1. layered hexagonal (held flat) AlN with Mg on 16.7% of the cation sites and Ti on 16.7% of the cation sites, clamped to the wurtzite phase's (0001) plane at -1% biaxial strain, one quasi-random Al32Mg8Ti8N48 cell: HSE06 on r2SCAN+rVV10 geometries (remark: not checked against measurements) highest occupied level with respect to that of the wurtzite film, using the anions for alignment 0.82 eV, lowest unoccupied eigenvalue with the wurtzite film's set to zero (anion alignment) -0.41 eV
2. ZnO, layered hexagonal, buckling suppressed by constraint, Be dopant on 8.33% of cation sites, clamped to the wurtzite phase's (0001) plane at +2% biaxial strain, one quasi-random Zn44Be4O48 cell: HSE06 on r2SCAN+rVV10 geometries (remark: not checked against measurements) highest occupied level with respect to that of the wurtzite film, using the anions for alignment 0.13 eV, lowest unoccupied eigenvalue with the wurtzite film's set to zero (anion alignment) 0.34 eV
3. layered hexagonal (held flat) AlN with Zn on 8.33% of the cation sites and Ti on 8.33% of the cation sites, clamped to the wurtzite phase's (0001) plane at -3% biaxial strain, one quasi-random Al40Zn4Ti4N48 cell: HSE06 on r2SCAN+rVV10 geometries (remark: not checked against measurements) highest occupied level with respect to that of the wurtzite film, using the anions for alignment 1.02 eV, lowest unoccupied eigenvalue with the wurtzite film's set to zero (anion alignment) 0.57 eV